| Formula | Theory | Remark | Interfacial excess volume per unit area [Å] |
|---|---|---|---|
| fcc Al Σ3 [1-10] ATGB with (11 11 -7)/(-1 -1 17) planes | r2SCAN | this method missed its lab check | 0.30 |
| asymmetric (-7 -1 -4)/(-1 -2 3) interface between θ-CuAl2 grains misoriented by 69° | r2SCAN | a lower structure may exist | 0.01 |